MoW2H3 (Cmcm) was studied in r²SCAN+SOC, where its near-Fermi-level density of states (DOS, window half-width ≈ 0.4 eV) equals 0.369 states/eV per atom and its formation energy referenced to the P63/mmc phases of WH and MoH equals 0.919 meV atom⁻¹.
Within HSE12, VWRhNi (Pmmm) is found to have an aggregate shear-wave velocity V_S of 3.209 km s⁻¹ and a Debye temperature from elastic constants of 454.4 K.
Nb2Ga (P-62m) (on the lattice of Nb2Si) was studied in r2SCAN meta-GGA, where its calculated band gap E_g equals 0.00 eV.
TiNbGe2As2 (P4mm) was studied in r2SCAN meta-GGA, where its cell volume per atom equals 16.8 Å^3/atom.
Within HISS, In2C (P63/mmc) is found to have a wavenumber of the lowest-lying optical phonon at the Brillouin zone centre (negative if imaginary) of 43.27 cm^-1.
Ga3Al2AsSb4 (R3m) (-1.6% uniaxial strain along [0001]) was studied in rev-vdW-DF2, where its near-Fermi-level density of states (DOS, window half-width ≈ 0.2 eV) equals 0.048 states/eV per atom.
CO2 (Ibam) was studied in r2SCAN meta-GGA, where its calculated direct gap E_g,dir equals 7.008 eV.
Sc3SbS3 (Cm) was studied in GGA-PBEsol (remark: doubtful), where its hole effective mass (harmonic mean over directions) equals 1.039 m_0.
Within optB88-vdW, CdLa3O (Pm-3m) (+2% uniaxial strain along [110]) (remark: without LO-TO splitting) is found to have a highest optical phonon frequency at Γ of 356 cm^-1.
Within HSE06 hybrid DFT, HfFe2Sn (Fm-3m) is found to have a calculated band gap E_g of 1.57 eV.
Within r2SCAN meta-GGA, BeZn4Se3Te2 (Imm2) (-0.5% uniaxial strain along [010]) is found to have a lattice parameter a of 4.065 Å, a b-axis lattice constant of 4.055 Å, a cell length c of 28.82 Å, a density ρ of 5.330 g/cc, a mean nearest-neighbour distance of 2.465 Å and a shortest center-to-vertex distance in the Zn coordination polyhedron of 2.461 Å.
Hf2Nb2N3 (Imm2) was studied in GGA-PBEsol, where its cell volume per atom equals 12.3 Å^3/atom.